Computed values

Q: What does MACE-MPA-0+D3(BJ) (machine-learned potential) give for Hg4SeTe3 (R3m)?
A: The lowest optical phonon frequency at Γ (imaginary shown as negative) is 18.18 cm-1.

Q: What does DFT-LDA give for SiGe (P-6m2, #187) ((10-10) in-plane biaxial strain of -1.5%)?
A: The lowest optical phonon frequency at Γ (imaginary shown as negative) is 59.88 cm-1.

Task: estimate the SevenNet-l3i5 (machine-learned potential) result for Cs6S2ICl (P-6m2, #187).
Answer: lowest optical phonon frequency at Γ (imaginary shown as negative) -32.91 cm-1

Task: estimate the PET-OMat-S (machine-learned potential) result for hexagonal CdSe.
Answer: lowest optical phonon frequency at Γ (imaginary shown as negative) 37.00 cm-1

Task: estimate the rigid-ion Morse (force field) result for Sn2SrCaO6 (P4/mmm, #123).
Answer: lowest optical phonon frequency at Γ (imaginary shown as negative) -36.26 cm-1

Task: estimate the rigid-ion Morse (force field) result for MgCu2SiO4 (P-3m1, #164).
Answer: lowest optical phonon frequency at Γ (imaginary shown as negative) -178.8 cm-1

Q: What does DFT (PBE) give for a sheet of MoSe2 (+1% biaxial strain in its plane)?
A: The lowest optical phonon frequency at Γ (imaginary shown as negative) is 160.8 cm-1.

Q: What does DFT (PBEsol) give for a sheet of ZrTe2 (uniaxial strain εxx = +1%, x ∥ shortest lattice vector)?
A: The lowest optical phonon frequency at Γ (imaginary shown as negative) is 97.93 cm-1.

Task: estimate the DFT (PBE) result for a sheet of PbCdO2.
Answer: lowest optical phonon frequency at Γ (imaginary shown as negative) 100.4 cm-1

Task: estimate the DFT (PBE) result for Pt2Si (I4/mmm, #139) (+1% [001] uniaxial strain).
Answer: lowest optical phonon frequency at Γ (imaginary shown as negative) 123.2 cm-1

Task: estimate the PET-MAD-S 1.6+D3(BJ) (machine-learned potential) result for 2H-InCuO2 ((11-20) in-plane biaxial strain of +0.8%).
Answer: lowest optical phonon frequency at Γ (imaginary shown as negative) 36.86 cm-1

Task: estimate the r2SCAN meta-GGA result for Zn2Th (P6/mmm, #191) ([1-100], [11-20] shear strain component = +3.6%).
Answer: lowest optical phonon frequency at Γ (imaginary shown as negative) 110.9 cm-1

Q: What does DFT (PBE) give for ZnCdTe2 (P3m1, #156) ((0001) in-plane biaxial strain of +0.5%)?
A: The lowest optical phonon frequency at Γ (imaginary shown as negative) is 34.03 cm-1.

Task: estimate the DFT (PBEsol) result for ZrHf3O8 (Pmm2, #25).
Answer: lowest optical phonon frequency at Γ (imaginary shown as negative) 79.10 cm-1

Task: estimate the SevenNet-0 (machine-learned potential) result for epsilon-FeSi (P213, #198) (-3% [001] uniaxial strain).
Answer: lowest optical phonon frequency at Γ (imaginary shown as negative) 112.3 cm-1

Q: What does PET-MAD-S 1.6 (machine-learned potential) give for a sheet of WMoTe4 (isotropic in-plane strain of +1.5%)?
A: The lowest optical phonon frequency at Γ (imaginary shown as negative) is 66.76 cm-1.

Q: What does PET-MAD-S 1.6 (machine-learned potential) give for NiCoAs2 (P-3m1, #164) (-2.4% [11-20] uniaxial strain)?
A: The lowest optical phonon frequency at Γ (imaginary shown as negative) is 119.6 cm-1.

Task: estimate the DFT (PBE) result for Cd2Al (I4/mmm, #139).
Answer: lowest optical phonon frequency at Γ (imaginary shown as negative) 83.47 cm-1

Task: estimate the PET-OMat-S (machine-learned potential) result for MnCoC2O6 (R-3).
Answer: lowest optical phonon frequency at Γ (imaginary shown as negative) 169.0 cm-1

Q: What does GFN1-xTB (tight binding) give for a sheet of MoWS2Se2?
A: The lowest optical phonon frequency at Γ (imaginary shown as negative) is 98.38 cm-1.

Task: estimate the DFT (PBEsol) result for a sheet of GaTe (+2.4% biaxial strain in its plane).
Answer: lowest optical phonon frequency at Γ (imaginary shown as negative) 40.35 cm-1

Task: estimate the MACE-MPA-0 (machine-learned potential) result for In2TeS (Fmmm, #69).
Answer: lowest optical phonon frequency at Γ (imaginary shown as negative) -28.88 cm-1

Q: What does MACE-MPA-0 (machine-learned potential) give for AlGaCO (P3m1, #156) (+2.4% [0001] uniaxial strain) (remark: doubtful: it relaxed to a cell whose proportions differ from the given one's by over 8%)?
A: The lowest optical phonon frequency at Γ (imaginary shown as negative) is 125.1 cm-1.

Task: estimate the PBE+D3(BJ) result for Sb2S3 (R-3m, #166).
Answer: lowest optical phonon frequency at Γ (imaginary shown as negative) 56.41 cm-1